Calculated properties

Calculations on a neutral zirconium vacancy defect in a sheet of zirconium monotelluride (36-atom supercell) with HSE06 (remark: doubtful) yield an electron affinity χ of 3.8 eV. With HSE06, we obtain for BaPbTiNbO6 in I4/mmm a calculated bandgap energy of 0.0 eV.